DFT results

Compound & Symmetry & Theory & Remark & Result \\
\hline
TiSnS$_{2}$Se$_{2}$ & P$\bar{3}$m1, trigonal & r²SCAN+D3(BJ) & doubtful: the gap is so narrow that the bands may be inverted & hole conductivity effective mass (directional harmonic mean) 0.511 mₑ \\
KRbLaAsSe$_{4}$ & P2/m, monoclinic & r²SCAN & doubtful & hole conductivity effective mass (directional harmonic mean) 0.838 mₑ \\
ordered Cs$_{0.5}$Na$_{0.5}$ZnP & P4mm, tetragonal & LDA & - & hole conductivity effective mass (directional harmonic mean) 0.423 mₑ; isotropic shear modulus μ (Hill approximation) 12.84 GPa; modulus of elasticity (Hill average) 33.83 GPa; second-order elastic constant C$_{11}$ 93.54 GPa; second-order elastic constant C$_{12}$ 11.06 GPa \\
Ca2SnGeTe4 & P2/m & LDA & - & hole conductivity effective mass (directional harmonic mean) 0.371 mₑ; isotropic shear modulus μ (Hill approximation) 30.03 GPa; modulus of elasticity (Hill average) 74.54 GPa; Poisson's ratio (Voigt–Reuss–Hill average) 0.241; longitudinal wave velocity of the polycrystalline aggregate 4.006 km s⁻¹ \\
Sr$_{2}$ZnO$_{2}$ClBr & I4mm, tetragonal & r²SCAN & - & hole conductivity effective mass (directional harmonic mean) 0.731 mₑ \\
K$_{2}$RuZnC$_{6}$N$_{6}$ & Fm$\bar{3}$m, cubic & LDA & - & hole conductivity effective mass (directional harmonic mean) 2.019 mₑ \\
Na$_{3}$Cd$_{2}$Cl$_{7}$ & I4/mmm, tetragonal & r²SCAN+D3(BJ) & doubtful & hole conductivity effective mass (directional harmonic mean) 2.059 mₑ \\
ordered Cd$_{0.8}$Hg$_{0.2}$S$_{0.8}$Te$_{0.2}$ & I$\bar{4}$m2, tetragonal & r²SCAN+D3(BJ)-ATM & doubtful & hole conductivity effective mass (directional harmonic mean) 0.593 mₑ \\
TlMgAlCl6 & P312 & r²SCAN+SOC & doubtful & hole conductivity effective mass (directional harmonic mean) 0.750 mₑ \\
Bi$_{3}$SbIn$_{4}$O$_{12}$ & Pm, monoclinic & GGA-PBEsol & doubtful & hole conductivity effective mass (directional harmonic mean) 2.801 mₑ \\
Ba$_{2}$PI & R3m, rhombohedral & GGA-PBEsol & - & hole conductivity effective mass (directional harmonic mean) 1.787 mₑ; isotropic shear modulus μ (Hill approximation) 13.95 GPa; modulus of elasticity (Hill average) 35.86 GPa; second-order elastic constant C$_{11}$ 46.13 GPa; second-order elastic constant C$_{12}$ 19.66 GPa \\
ordered Cs$_{0.2}$K$_{0.8}$H & C2/m, monoclinic & GGA-PBEsol & doubtful & hole conductivity effective mass (directional harmonic mean) 1.379 mₑ \\
Al$_{5}$NP$_{4}$ & R3m, rhombohedral & AM05 & - & hole conductivity effective mass (directional harmonic mean) 0.387 mₑ \\
Ba$_{3}$SrLi$_{3}$AgAs$_{4}$ & Cm, monoclinic & MS1 & - & hole conductivity effective mass (directional harmonic mean) 0.272 mₑ \\
Y3ScS6 & Cm & rVV10 & - & hole conductivity effective mass (directional harmonic mean) 0.978 mₑ; isotropic shear modulus μ (Hill approximation) 18.17 GPa; modulus of elasticity (Hill average) 47.14 GPa; maximum phonon frequency at Γ (simulation cell) 315.9 cm^-1; E$_{mix}$ (ref. Sc$_{2}$S$_{3}$ and Y$_{2}$S$_{3}$, both P$\bar{3}$m1) 12.33 meV atom⁻¹; Poisson's ratio (Voigt–Reuss–Hill average) 0.297 \\
ordered CsBr$_{0.75}$I$_{0.25}$ & Cmmm, orthorhombic & HSE06 & doubtful & hole conductivity effective mass (directional harmonic mean) 2.189 mₑ \\